Calculations on the reaction Hf-O + CH3OH → Hf-OCH3 + H-O of one molecule with one Hf-O bond in amorphous HfSiO$_{4}$ network (lowest among the bonds of this kind examined) with r2SCAN on r2SCAN+rVV10 geometries (remark: the same calculation in r2SCAN+rVV10 missed its lab check on reaction energies; a learned potential made the glass; the search is unsure in glasses with a metal; the attacked bond doesn't fully break) yield an E(product) − E(empty glass) − E(free molecule) of -1.02 eV. With PBE0-D3(BJ) on r2SCAN+rVV10 geometries, we obtain for the reaction P-O + HCl → P-Cl + H-O of one molecule with one P-O bond in borophosphosilicate glass with three B and two P to 14 Si (modelled as Si28B6P4O75) (lowest found in a search over such bonds) (remark: the same calculation in r2SCAN+rVV10 missed its lab check on reaction energies; the glass is a bond-switching model) an E(product) − E(empty glass) − E(free molecule) of -0.11 eV. Calculations on the surface dissociation step Hf(NH$_{3}$)I$_{2}$* + * → Hf(NH$_{2}$)I$_{2}$* + H* on Hf/N-terminated HfN(100) with r2SCAN+rVV10//rev-vdW-DF2 (remark: this method puts whole depositions too far uphill) yield a reaction energy for separately adsorbed reactants and products of -1.54 eV. With HSE06-D3(BJ)//r2SCAN+rVV10, we obtain for the reaction Cl(g) + H* → HCl(g) (abstraction by a radical) at a surface Ge atom on Ge(001)-(2×1)-H surface (surface supercell of 2.56 nm²) (remark: not checked against measurements; the path is probably at a poor site) an energy change on going from the separated reactants to the separated products of -1.42 eV, an energy change from separated reactants to products still adsorbed on the surface of -1.70 eV and a desorption energy of the gaseous product of 0.28 eV. Calculations on the reaction Ge-Se + HCl → Ge-Cl + H-Se of one molecule with one Ge-Se bond in amorphous GeSe2 (at one 2.36 Å bond picked as typical, with the attacked Ge bonded to 4 Se, and the leaving Se to 2 Ge at an angle of 102° to the bond) with r2SCAN on r2SCAN+rVV10 geometries (remark: the same calculation in r2SCAN+rVV10 missed its lab check on reaction energies; a learned potential made the glass) yield an E(product) − E(empty glass) − E(free molecule) of 0.68 eV. With RPBE//r2SCAN+rVV10, we obtain for the etch step Cl(g) → Cl (on its neighbour Si), with none of the surface's bonds parted (the first reaction of Cl• near the Si-Si back bond of (*GeCl)(*Si)2SiCl) on Si$_{0.5}$Ge$_{0.5}$(100)-(2×1) with one Cl per dimer atom (near the site: one Si atom starts bonded to Si at 2.35, Ge at 2.38, Ge at 2.40, Ge at 2.40 Å, 1.22 nm² cell) (remark: not checked against measurements; its electronic state is in doubt; one random arrangement of the alloy; without the halogen atom's spin-orbit coupling) an energy change from the separated reactants to the product of -1.22 eV. Calculations on the surface reaction ScBr$_{2}$* + H* → ScBr* + HBr* on ScSi(010) (setting c < a < b) with a mixed Sc/Si surface termination with rev-vdW-DF2 (remark: this method puts whole depositions too far uphill) yield a reaction energy for separately adsorbed reactants and products of 3.31 eV. With optB88-vdW//rev-vdW-DF2, we obtain for the reaction Ta((CH3)3CN)(HN(CH3)2)(NH)* → Ta((CH3)3CN)(NH)* + HN(CH3)2* on N-terminated ε-TaN(10-11) (remark: this method puts whole depositions too far uphill) a reaction energy for separately adsorbed reactants and products of 0.04 eV. Calculations on the reaction Si$_{3}$H$_{8}$* → SiH$_{3}$SiHSiH$_{3}$* + H* on Ni-terminated δ-Ni$_{2}$Si(100) (axes b < a < c) precovered with 5.7 CO per nm² (A = 1.05 nm²) with RPBE//rev-vdW-DF2 (remark: not checked against measurements; the layer rearranges into a higher form than its reference, and a lower one may exist; it may split as it lands; an adsorbate has partly split) yield a reaction energy for separately adsorbed reactants and products of 0.08 eV. Calculations on the reaction Be (adatom) + Ga (top layer) → Be (top layer) + Ga (adatom) (an adatom's exchange into the top layer) on clean GaP(110) (1.25 nm² cell) with r2SCAN+rVV10 (remark: not checked against measurements) yield a reaction energy, E(products) − E(reactants) of -1.28 eV. With RPBE//rev-vdW-DF2, we obtain for the elementary step AlH(CH$_{3}$)$_{2}$Cl(ads) + Cu(ads) → Al(CH$_{3}$)$_{2}$Cl(ads) + CuH(ads) on θ-CuAl$_{2}$(101) (Al/Cu termination) (remark: this method puts whole depositions too far uphill; a bond is so stretched that an adsorbate may be little more than its pieces) a reaction energy for separately adsorbed reactants and products of -0.01 eV. With r2SCAN+rVV10//rev-vdW-DF2, we obtain for TiCl$_{4}$* + SiH$_{3}$* → TiCl$_{3}$* + SiH$_{3}$Cl* over Si/Ti-terminated C54 TiSi$_{2}$(131), with the axes ordered a < b < c (remark: this method puts whole depositions too far uphill) a reaction energy for separately adsorbed reactants and products of 0.20 eV. With rev-vdW-DF2, we obtain for the reaction Ni(tmeda)Cl2* + SiH3* → Ni(tmeda)Cl* + SiH3Cl* on Ni/Si-terminated NiSi(010) (axes b < a < c) (tmeda: tetramethylethylenediamine) (remark: this method puts whole depositions too far uphill; a pose with a barely broken bond is lower) a reaction energy for separately adsorbed reactants and products of -0.20 eV. Calculations on the reaction RhCp(CO)* → Rh(CO)* + (Cp)* on Rh(100) with rev-vdW-DF2 (remark: this method puts whole depositions too far uphill; a ligand is bound by another atom than usual; an adsorbate's ring lies on the surface, and has nearly left its metal) yield a reaction energy for separately adsorbed reactants and products of -0.29 eV. Calculations on the reaction La-O + H2O → La-OH + H-O of one molecule with one La-O bond in amorphous La$_{2}$Hf$_{2}$O$_{7}$ network (one scissile bond of 2.42 Å picked for a low-energy TS, attacked La centre bearing 6 O, departing O bearing 1 Hf and 2 La at 104° and 131° to the scissile bond) with r2SCAN on r2SCAN+rVV10 geometries (remark: the same calculation in r2SCAN+rVV10 missed its lab check on reaction energies; a learned potential made the glass; other bonds change too; the search is unsure in glasses with a metal; the attacked bond doesn't fully break; the energy may include a settling of the glass) yield an E(product) − E(empty glass) − E(free molecule) of -1.06 eV. With r2SCAN on r2SCAN+rVV10 geometries, we obtain for the reaction Y-O + NH3 → Y-NH2 + H-O of one molecule with one Y-O bond in amorphous Y2Si2O7 (at one 2.3 Å bond picked as typical, with the attacked Y bonded to 7 O, and the leaving O to 4 Y at angles of 98°, 105° and 125° to the bond) (remark: the same calculation in r2SCAN+rVV10 missed its lab check on reaction energies; a learned potential made the glass; other bonds change too; the search is unsure in glasses with a metal; the attacked bond doesn't fully break) an E(product) − E(empty glass) − E(free molecule) of 1.13 eV. With rev-vdW-DF2//r2SCAN+rVV10, we obtain for the reaction Cl* + H* → HCl(g) (recombinative desorption) at two bonded surface atoms (Al-Cl and N-H) on (11$\bar{2}$0)-oriented AlN surface, otherwise free of adsorbates (simulation cell of area 1.07 nm²) (remark: not checked against measurements) a reaction energy to the separated products of 2.46 eV. Calculations on the reaction SiCl3N(C(CH3)(NCH3))(CH3)* → SiCl2N(C(CH3)(NCH3))(CH3)* + Cl* on Co/Si-terminated CoSi2(110) with r2SCAN+rVV10//rev-vdW-DF2 (remark: not checked against measurements; a lower, chelated state may have been missed) yield a reaction energy for separately adsorbed reactants and products of -1.85 eV. With rev-vdW-DF2 on r2SCAN+rVV10 geometries, we obtain for the reaction Si-O + CH3OH → Si-OCH3 + H-O of one molecule with one Si-O bond in Si$_{32}$P$_{4}$O$_{74}$ model of phosphosilicate glass with one phosphorus atom per eight silicon atoms (at one 1.63 Å bond in a linkage with Si–O–P angle 155°, chosen for a low saddle-point energy, nearest neighbours 4 O for the attacked Si and 1 P plus 1 Si for the leaving O) (remark: the same calculation in r2SCAN+rVV10 missed its lab check on reaction energies; the glass is a bond-switching model) an E(product) − E(empty glass) − E(free molecule) of -0.30 eV. Calculations on Al(C$_{2}$H$_{5}$)* → Al* + C$_{2}$H$_{5}$* on the Al-terminated Ni$_{2}$Al$_{3}$(10$\bar{1}$1) surface with RPBE//rev-vdW-DF2 (remark: this method puts whole depositions too far uphill) yield a reaction energy for separately adsorbed reactants and products of -0.11 eV. Calculations on the reaction SiH3F* → SiH3* + F* on Si-terminated HfSi(210) (axes b < c < a) with rev-vdW-DF2 (remark: not checked against measurements) yield a reaction energy for separately adsorbed reactants and products of -0.27 eV. Calculations on Pt(CH$_{3}$)$_{2}$(CO)$_{2}$* → Pt(CH$_{2}$)(CH$_{3}$)(CO)$_{2}$* + H* on Pt(111) with r2SCAN+rVV10//rev-vdW-DF2 (remark: this method puts whole depositions too far uphill; a bond is so stretched that an adsorbate may be little more than its pieces; a ligand is bound by another atom than usual) yield a reaction energy for separately adsorbed reactants and products of -0.58 eV. With RPBE//rev-vdW-DF2, we obtain for the reaction Si2H6* → 2 SiH3* on Co/Si-terminated CoSi(100) precovered with 0.6 iPr-dad per nm² (1.56 nm² cell, iPr-dad: 1,4-diisopropyl-1,4-diazabutadiene) (remark: not checked against measurements; it may split as it lands) a reaction energy for separately adsorbed reactants and products of -0.28 eV. Calculations on the ligand transfer F* + SiCl(CH3)3 → Cl* + SiF(CH3)3, which hands Cl to a top Al atom (originally bonded to 6 F) on sixfold-coordinated site on the α-AlF$_{3}$ (01$\bar{1}$2) surface (cell area 1.92 nm²) with ωB97M-V//r2SCAN+rVV10 (remark: not checked against measurements; the product has a lower form) yield an energy change of reaction, separated reactants to products after desorption of 0.69 eV and a product desorption energy of 1.50 eV.